{"formula": "α-cristobalite SiO2(101) slab with single (Q3) silanols at a coverage of 4.9 nm⁻²", "case": "N atom (in C9H17HfN2O3; bonded to 2 C and Hf; accepting an H bond from O; one of 2 alike) of the adsorbed product of the step O-Hf(C5H5)(NMe2)2* + O3 → O-Hf(C5H5)(NMe2)(NMeCH2-OOOH)* (earlier: HfCp(NMe2)3 binds at O-H and loses NMe2 as HNMe2), coverage 0.61 per nm²", "xc": "HSE06 ΔSCF on r²SCAN+rVV10 geometries", "remark": "not checked against measurements; the product may have lower forms", "N 1s CLS (reference: N bonded to 2 C and 1 Hf in CpHf(NMe2)3 gas) [eV]": 0.75}
{"formula": "β-Si3N4", "sg": "P6_3/m", "case": "Si self-interstitial, charge -2, atom: N with 3 Si at 1.67 to 1.79 Å, 2.9 Å from the defect", "xc": "HSE06 ΔSCF on r²SCAN geometries", "remark": "such values missed their lab check", "N 1s XPS chemical shift vs. the equivalent site in the defect-free crystal [eV]": -2.24, "N 1s BE shift referenced to the mean over N sites in the pristine host [eV]": -2.14}
{"formula": "m-HfO2", "case": "S replacing O paired with an interstitial N atom, charge -3, on the O site with 3 Hf at 2.04 to 2.14 Å, atom: N with 4 Hf at 2.06 to 2.16 Å and 3 O at 2.41 to 2.59 Å, part of the defect", "xc": "r²SCAN ΔSCF", "remark": "such values missed their lab check", "N 1s XPS chemical shift vs. N on the O site (q = -1) [eV]": -0.63, "initial-state N 1s binding-energy shift with respect to the N_O defect with charge -1 [eV]": -0.61, "final-state contribution to the N 1s core-level shift relative to N on the O site in charge state -1 [eV]": -0.02}
{"formula": "Si", "case": "N substitutional paired with a Se substitutional, charge +1, atom: N with 3 Si at 1.83 to 1.84 Å, part of the defect", "xc": "HSE06 ΔSCF on r²SCAN geometries", "remark": "such values missed their lab check; one k-point can split like atoms by about 0.3 eV", "N 1s XPS chemical shift vs. N on the Si site (q = -1) [eV]": 0.79}
{"formula": "Ru(0001), with a quarter layer of O in hcp hollows (2×2)", "case": "N atom (bonded to H, C and N; donating an H bond to O) of intact adsorbed 1,2,4-triazole, coverage 0.99 per nm²", "xc": "PBEsol ΔSCF on r²SCAN+rVV10 geometries", "remark": "not checked against measurements", "core-level N 1s binding-energy shift (relative to N bonded to H, C and N in gaseous triazole, after adding the adsorbate-free surface's work function) [eV]": -1.60}